Calculated properties

bare Ru(10-10), ordered monolayer of the amine C12H27N (R-NH2 → RNH2*, R = dodecyl), 4.36 molecules per nm², 1 per cell by rev-vdW-DF2 (remark: not checked against measurements) → energy change per molecule on reaction of the gas with the uncoated surface (negative if energy is released) -2.19 eV, monolayer formation energy per unit area from the uncoated surface and the gas (negative if favourable) -9.5 eV/nm², φ (uncoated substrate) 5.05 eV
gas-phase dissociative ionization e⁻ + LaCl3(OMe2) → LaCl2(OMe2)⁺ + Cl + 2 e⁻ by CCSD(T)//ωB97X-D3(BJ) (remark: not checked against measurements) → thermochemical reaction threshold ΔE(0 K) 10.59 eV
6-layer MoS2 in AbA BcB CaC BcB AbA BcB stacking, stacking written from the bottom layer up, anion sites capitalized by rev-vdW-DF2 (remark: not checked against measurements) → fixed lattice constant (a = a_monolayer) 3.163 Å, out-of-plane potential difference (top minus bottom, in vacuum) -63.2 mV, out-of-plane 2D polarisation (positive upwards) -0.560 pC/m
second transition state in the aqueous cleavage of the Si-N bond of Si(NHSiH3)(NH2)2-NH2 (a cluster model of silicon nitride) by HO2⁻ (keeping its O-O bond), 3 further explicit waters, etchant at 1 mol/L, associative path; at this point: H transfer by ωB97M-V/SMD//B3LYP-D4 → WBI(Si–N_leaving) 0.53, IAO atomic charge at the Si centre 1.70 e, IAO charge on the leaving N -0.89 e